binary-encounter-Bethe (BEB) theory on G0W0 levels//ωB97X-D3(BJ) gives gaseous GeH3(SiH3) (name: (silyl)germane) (remark: not checked against measurements) a total cross section for ionization by electron impact at 100 eV of 8.77 Å², a total cross section for ionization by electron impact at 200 eV of 6.37 Å², a total cross section for ionization by electron impact at 500 eV of 3.49 Å² and a total cross section for ionization by electron impact at 1000 eV of 2.05 Å². binary-encounter-Bethe (BEB) theory on G0W0 levels//ωB97X-D3(BJ) gives gaseous S2Cl2 (name: disulfur dichloride) (remark: not checked against measurements) a total cross section for ionization by electron impact at 100 eV of 13.3 Å², a total cross section for ionization by electron impact at 200 eV of 10.1 Å², a total cross section for ionization by electron impact at 500 eV of 5.70 Å² and a total cross section for ionization by electron impact at 1000 eV of 3.39 Å². binary-encounter-Bethe (BEB) theory on G0W0 levels//ωB97X-D3(BJ) predicts that gaseous n-C5H12 (name: pentane) (remark: not checked against measurements) has a total cross section for ionization by electron impact at 100 eV of 14.5 Å², a total cross section for ionization by electron impact at 200 eV of 11.4 Å², a total cross section for ionization by electron impact at 500 eV of 6.61 Å² and a total cross section for ionization by electron impact at 1000 eV of 3.99 Å². binary-encounter-Bethe (BEB) theory on G0W0 levels//ωB97X-D3(BJ) gives gaseous SnCl3(O2CH) (name: trichloro(formato)tin) (remark: not checked against measurements) a total cross section for ionization by electron impact at 100 eV of 17.3 Å², a total cross section for ionization by electron impact at 200 eV of 13.8 Å², a total cross section for ionization by electron impact at 500 eV of 8.08 Å² and a total cross section for ionization by electron impact at 1000 eV of 4.89 Å². binary-encounter-Bethe (BEB) theory on G0W0 levels//ωB97X-D3(BJ) gives gaseous n-C4H10 (name: butane) (remark: not checked against measurements) a total cross section for ionization by electron impact at 100 eV of 11.7 Å², a total cross section for ionization by electron impact at 200 eV of 9.21 Å², a total cross section for ionization by electron impact at 500 eV of 5.34 Å² and a total cross section for ionization by electron impact at 1000 eV of 3.22 Å². binary-encounter-Bethe (BEB) theory on G0W0 levels//ωB97X-D3(BJ) gives gaseous TiClBr3 (name: tribromochlorotitanium) (remark: not checked against measurements) a total cross section for ionization by electron impact at 100 eV of 18.0 Å², a total cross section for ionization by electron impact at 200 eV of 13.8 Å², a total cross section for ionization by electron impact at 500 eV of 7.82 Å² and a total cross section for ionization by electron impact at 1000 eV of 4.68 Å².